First-principles data

Within DFT (r2SCAN), B2MoRe in I41md is found to have a formation energy of -0.30 eV/atom. Within r2SCAN+rVV10, half-Heusler AsLiMg is found to have a formation energy of -0.89 eV/atom. AlGeSc in Cmcm was studied in DFT-PBEsol, where its formation energy equals -0.65 eV/atom. Within DFT (r2SCAN), ZrRh in Pm-3m is found to have a formation energy of -0.80 eV/atom. Ba3Pb5S8 in R-3m was studied in r2SCAN+rVV10, where its formation energy equals -1.32 eV/atom. Cl2NbO in C2 was studied in r2SCAN+rVV10, where its formation energy equals -2.13 eV/atom. When Cl2NbO (C2) is measured, the formation enthalpy is -185.1 kcal/mol (298 K). Within r2SCAN+D4, Cl4Zr in Cmmm is found to have a formation energy of -2.09 eV/atom. Experimentally, Cl4Zr (P2/c) has a formation enthalpy of -980.52 kJ/mol (polycrystal, 298.15 K, chlorination calorimetry). LiPd2Tc3 in P-6m2 was studied in DFT (r2SCAN), where its formation energy equals -0.09 eV/atom. Au3Se2Tl in P-3m1 was studied in r2SCAN+rVV10, where its formation energy equals -0.11 eV/atom. hexagonal YPO4 in P6222 was studied in DFT (r2SCAN), where its formation energy equals -3.25 eV/atom. Rb2Se5Zr3 in P-3m1 was studied in r2SCAN+rVV10, where its formation energy equals -1.52 eV/atom. Within DFT-PBEsol, BiCu2S4Y in P3m1 is found to have a formation energy of -0.86 eV/atom. Within r2SCAN+U, Li4MnOF4 in I4/mmm is found to have a formation energy of -2.89 eV/atom. Cd2GeSe4 in I-42m was studied in r2SCAN+rVV10, where its formation energy equals -0.54 eV/atom. Within vdW-DF-cx, Cl6Pb2Sr in P31m is found to have a formation energy of -1.77 eV/atom. Tl2TeO3 in P21/c was studied in r2SCAN+rVV10, where its formation energy equals -1.00 eV/atom.